MPB, on r²SCAN with the gap of HSE06 predicts that alpha-MgH2 (P42/mnm) has a smallest distance between the centers of two waveguides for 450 nm light of 939 nm.